DFT results

formula  symmetry  case  expt.  functional  remark  static dielectric constant
BiYNa$_{2}$Te$_{4}$  P2/m  +2% biaxial strain in the (100) plane  -  r²SCAN  -  27.6
strontium stannate  R-3  -  SrSnO3 (perovskite, Pnma): static permittivity = 18 (ceramic, 293 K, at 1 MHz)  r²SCAN  -  10.3
M'-yttrium tantalate  P2/c  -  -  GGA-PBEsol  -  16.4
ThBaRb$_{2}$S$_{4}$  P2/m  -  -  r²SCAN  -  11.8
indium oxyfluoride  P2$_{1}$/c  -  -  r²SCAN+D4  doubtful  17.4
Pt$_{3}$TiZr$_{2}$GeSi$_{2}$  Imm2  +1.5% shear strain between [010] and [001]  -  r²SCAN  -  20.2
Al$_{4}$Ag$_{4}$S$_{5}$O$_{3}$  P1  -  -  GGA-PBEsol  -  10.2
K4H2ClBr  P2/m  at 4 GPa  -  r²SCAN  -  4.8
YLuVAsO8  I-4m2  -  -  r²SCAN+D3(BJ)-ATM  -  10.3
HgCd$_{2}$MgS$_{4}$  I-42m  -1% biaxial strain in the (001) plane  -  GGA-PBEsol  doubtful  10.6
ZnCdMg$_{2}$Se$_{4}$  Cm  -  -  r²SCAN  -  8.1
InCd$_{2}$LiS$_{4}$  I-42m  -  -  GGA-PBEsol  -  8.9
AuCsTeSe$_{2}$  C2/c  -  -  GGA-PBEsol  doubtful  14.1
In$_{2}$S$_{2}$Te  Cc  -  -  r²SCAN  -  11.8
InAl2N3  I-4m2  -  -  GGA-PBEsol  -  10.1
SrN$_{3}$Cl  P2$_{1}$/m  -  -  r²SCAN+D3(BJ)  -  7.7